First-principles data

Hf3InN4 (hafnium indium nitride) (space group Pm-3m, #221), indium-site tin (SnIn), substituted fraction x = 1/4 by WC (remark: doubtful: it includes the strain energy of another functional's geometry) -> substitution energy 0.92 eV